DFT results

Au5InF8 in I-4m2 / BLYP / computed band gap 0.0 eV
LiAgSe in #216 / DFT-HSE06 / computed smallest direct gap 1.234 eV